DFT results

| Formula | Case | Functional | Remark | Formation energy with Fermi level at valence band top (charge +2) [eV] |
|---|---|---|---|---|
| 4H-SiC | iridium atom occupying a silicon lattice site, Wyckoff 2b site with 4 C neighbours, mean distance 1.89 Å, under the most favourable growth conditions, Δμ_Ir = -0.87 eV and Δμ_Si = -0.59 eV relative to the elemental phases | r2SCAN with HSE06 band edges | the defect may not keep this charge in a larger cell; not checked against measurements | 3.73 |